Computed values

Re 4-mer on monolayer hexagonal BN, most favorable adsorption geometry found, cluster unreacted with the surface | r²SCAN+rVV10 (remark: this method missed its lab check; the flat form isn't level) | binding energy per atom against isolated adatoms (positive if bound) 3.15 eV | energy to detach one atom as an isolated adatom 5.08 eV | energy per atom relative to the bulk metal 4.59 eV | binding energy per atom against free atoms (positive if bound) 3.37 eV | energy to split into adsorbed clusters of 2 and 2 atoms 5.25 eV
a 4-atom Ru cluster on fluorinated α-Al2O3(0001), with 15.3 bridging F per nm², lowest form found, unreacted with the surface | r²SCAN+rVV10 (remark: this method missed its lab check) | binding energy per atom against isolated adatoms (positive if bound) 2.56 eV | energy to detach one atom as an isolated adatom 3.69 eV | energy per atom relative to the bulk metal 3.94 eV | binding energy per atom against free atoms (positive if bound) 2.73 eV | energy to split into adsorbed clusters of 2 and 2 atoms 4.64 eV
a 6-atom W cluster on α-cristobalite SiO2(101) with 2.4 OSiMe3 and 2.4 OH per nm², lowest form found, unreacted with the surface | r²SCAN+rVV10 (remark: this method missed its lab check; may include a change of the surface itself; an atom lies within the surface; includes the cost of raising sunken adatoms to the surface; rests on an intact structure that is metastable against reacting with the surface) | binding energy per atom against isolated adatoms (positive if bound) 4.12 eV | energy to detach one atom as an isolated adatom 5.65 eV
6-atom tin nucleus on the clean RuO2(110) surface, most favorable adsorption geometry found, cluster unreacted with the surface | DFT (PBEsol) (remark: the same calculation in r2SCAN+rVV10 missed its lab check; a larger cell may hold a lower, longer shape; the slab's magnetism may be an artefact; the flat form isn't level) | binding energy per atom against isolated adatoms (positive if bound) -0.07 eV | energy to detach one atom as an isolated adatom -0.35 eV | energy to split into adsorbed clusters of 4 and 2 atoms -0.33 eV | energy to split into adsorbed clusters of 3 and 3 atoms -0.20 eV
Fe 2-mer on clean Ge(100) reconstructed p(2×2) with buckled dimers, lowest-energy configuration found, surface reaction allowed | r²SCAN+rVV10 (remark: this method missed its lab check; may include a change of the surface itself; an atom lies within the surface; includes the cost of raising sunken adatoms to the surface; it reacts with the surface, and a lower structure may well be missing) | binding energy per atom against isolated adatoms (positive if bound) -0.34 eV
cluster of 2 tin atoms on an octahedrally coordinated (1T) SnS2 monolayer, most favorable adsorption geometry found, cluster unreacted with the surface | rev-vdW-DF2 (remark: the same calculation in r2SCAN+rVV10 missed its lab check) | binding energy per atom against isolated adatoms (positive if bound) -0.11 eV | energy to detach one atom as an isolated adatom -0.21 eV
a 2-atom In cluster on hydroxylated monoclinic HfO2(-111), with 2.3 terminal OH and 2.3 bridging OH per nm², lowest form found, unreacted with the surface | r²SCAN+rVV10 (remark: this method missed its lab check) | binding energy per atom against isolated adatoms (positive if bound) 0.12 eV | energy to detach one atom as an isolated adatom 0.24 eV | binding energy per atom against free atoms (positive if bound) 1.73 eV
a 3-atom Bi cluster on Al(111), lowest form found, unreacted with the surface | r²SCAN+rVV10 (remark: this method missed its lab check) | binding energy per atom against isolated adatoms (positive if bound) -0.12 eV | energy to detach one atom as an isolated adatom -0.16 eV | binding energy per atom against free atoms (positive if bound) 2.73 eV
a 5-atom Zn cluster on Ru(0001), with a full layer of H in fcc hollows, lowest form found, unreacted with the surface | DFT (PBEsol) (remark: the same calculation in r2SCAN+rVV10 missed its lab check; a larger cell may hold a lower, longer shape) | binding energy per atom against isolated adatoms (positive if bound) 0.51 eV | energy to detach one atom as an isolated adatom 0.67 eV | energy per atom relative to the bulk metal 0.39 eV | binding energy per atom against free atoms (positive if bound) 1.20 eV
Ru 3-mer on clean Si(100) reconstructed p(2×2) with buckled dimers, lowest-energy configuration found, surface reaction allowed | DFT (PBEsol) (remark: the same calculation in r2SCAN+rVV10 missed its lab check; an atom lies within the surface; the lowest form lies wholly beneath the top layer; it reacts with the surface, and a lower structure may well be missing) | binding energy per atom against isolated adatoms (positive if bound) -0.82 eV | energy per atom relative to the bulk metal -0.23 eV
2-atom nickel nucleus on the clean InP(110) surface, lowest-energy configuration found, surface reaction allowed | HSE06+D3(BJ)//r²SCAN+rVV10 (remark: the same calculation in r2SCAN+rVV10 missed its lab check; an atom lies within the surface; includes the cost of raising sunken adatoms to the surface; it reacts with the surface, and a lower structure may well be missing) | binding energy per atom against isolated adatoms (positive if bound) 0.30 eV
3-atom tin nucleus on the clean RuAl(110) surface, most favorable adsorption geometry found, cluster unreacted with the surface | DFT (PBEsol) (remark: the same calculation in r2SCAN+rVV10 missed its lab check) | binding energy per atom against isolated adatoms (positive if bound) -0.09 eV | energy to detach one atom as an isolated adatom -0.13 eV
6-atom tin nucleus on the surface of monolayer WS2, most favorable adsorption geometry found, cluster unreacted with the surface | r²SCAN+rVV10 (remark: this method missed its lab check) | binding energy per atom against isolated adatoms (positive if bound) 1.77 eV | energy to detach one atom as an isolated adatom 2.54 eV | binding energy per atom against free atoms (positive if bound) 2.79 eV | energy to split into adsorbed clusters of 4 and 2 atoms 3.09 eV | energy to split into adsorbed clusters of 3 and 3 atoms 3.53 eV
4-atom Sb cluster on the Rh(111) surface, most favorable adsorption geometry found, cluster unreacted with the surface | RPBE (remark: the same calculation in r2SCAN+rVV10 missed its lab check) | binding energy per atom against isolated adatoms (positive if bound) -0.06 eV | energy to detach one atom as an isolated adatom -0.16 eV | binding energy per atom against free atoms (positive if bound) 3.92 eV | energy to split into adsorbed clusters of 2 and 2 atoms -0.21 eV
2-atom Mn nanocluster on β-Si3N4(10-10) whose surface holds 4.5 NH2 and 4.5 NH per nm², most favorable adsorption geometry found, cluster unreacted with the surface | HSE06+D3(BJ)//r²SCAN+rVV10 (remark: the same calculation in r2SCAN+rVV10 missed its lab check) | binding energy per atom against isolated adatoms (positive if bound) 0.23 eV | energy to detach one atom as an isolated adatom 0.47 eV | binding energy per atom against free atoms (positive if bound) 0.85 eV
a 6-atom Re cluster on bare ZrN(100), lowest form found, unreacted with the surface | RPBE (remark: the same calculation in r2SCAN+rVV10 missed its lab check; the program warned about an electronic state) | binding energy per atom against isolated adatoms (positive if bound) 1.73 eV | energy to detach one atom as an isolated adatom 1.78 eV | energy per atom relative to the bulk metal 1.90 eV | binding energy per atom against free atoms (positive if bound) 5.14 eV | energy to split into adsorbed clusters of 4 and 2 atoms 3.11 eV | energy to split into adsorbed clusters of 3 and 3 atoms 4.09 eV
2-atom Re cluster on the Ag(111) surface, most favorable adsorption geometry found, cluster unreacted with the surface | DFT (PBEsol) (remark: the same calculation in r2SCAN+rVV10 missed its lab check) | binding energy per atom against isolated adatoms (positive if bound) 1.85 eV | energy to detach one atom as an isolated adatom 3.69 eV | energy per atom relative to the bulk metal 4.47 eV | binding energy per atom against free atoms (positive if bound) 4.32 eV
Co_3/Si0.5Ge0.5(100)-p(2×2), bare, buckled dimers, lowest-energy configuration found, surface reaction allowed | rev-vdW-DF2 (remark: the same calculation in r2SCAN+rVV10 missed its lab check; an atom lies within the surface; it reacts with the surface, and a lower structure may well be missing) | binding energy per atom against isolated adatoms (positive if bound) -0.02 eV | energy per atom relative to the bulk metal 0.63 eV | binding energy per atom against free atoms (positive if bound) 4.54 eV
Bi_2/(2×1)-O/W(110) (θ_O = 0.5 ML, O at 3-fold hollow sites), most favorable adsorption geometry found, cluster unreacted with the surface | DFT (PBEsol) (remark: the same calculation in r2SCAN+rVV10 missed its lab check) | binding energy per atom against isolated adatoms (positive if bound) -0.03 eV | energy to detach one atom as an isolated adatom -0.05 eV | binding energy per atom against free atoms (positive if bound) 3.32 eV
4-atom tantalum nucleus on the surface of monolayer MoTe2, most favorable adsorption geometry found, cluster unreacted with the surface | rev-vdW-DF2 (remark: the same calculation in r2SCAN+rVV10 missed its lab check; rests on an intact structure that is metastable against reacting with the surface) | binding energy per atom against isolated adatoms (positive if bound) 2.81 eV | energy to detach one atom as an isolated adatom 4.15 eV
a 2-atom W cluster on bare NiAl(110), lowest form found, unreacted with the surface | RPBE (remark: the same calculation in r2SCAN+rVV10 missed its lab check) | binding energy per atom against isolated adatoms (positive if bound) 0.90 eV | energy to detach one atom as an isolated adatom 1.80 eV | energy per atom relative to the bulk metal 3.03 eV | binding energy per atom against free atoms (positive if bound) 4.63 eV
a 4-atom Re cluster on bare rutile TiO2(110), lowest form found, unreacted with the surface | DFT (PBEsol) (remark: the same calculation in r2SCAN+rVV10 missed its lab check; rests on an intact structure that is metastable against reacting with the surface; depends on the slab's thickness) | binding energy per atom against isolated adatoms (positive if bound) 2.20 eV | energy to detach one atom as an isolated adatom 3.04 eV | energy per atom relative to the bulk metal 2.98 eV | binding energy per atom against free atoms (positive if bound) 5.81 eV | energy to split into adsorbed clusters of 2 and 2 atoms 2.61 eV
2-atom iron nucleus on the clean AlN(10-10) surface, most favorable adsorption geometry found, cluster unreacted with the surface | DFT (PBEsol) (remark: the same calculation in r2SCAN+rVV10 missed its lab check) | binding energy per atom against isolated adatoms (positive if bound) 0.76 eV | energy to detach one atom as an isolated adatom 1.52 eV | energy per atom relative to the bulk metal 1.94 eV | binding energy per atom against free atoms (positive if bound) 3.72 eV
2-atom molybdenum nucleus on the clean IrO2(110) surface, most favorable adsorption geometry found, cluster unreacted with the surface | RPBE (remark: the same calculation in r2SCAN+rVV10 missed its lab check; may include a change of the surface itself; rests on an intact structure that is metastable against reacting with the surface; the thin slab distorts) | binding energy per atom against isolated adatoms (positive if bound) 0.47 eV | energy to detach one atom as an isolated adatom 0.94 eV | energy per atom relative to the bulk metal 0.86 eV | binding energy per atom against free atoms (positive if bound) 4.79 eV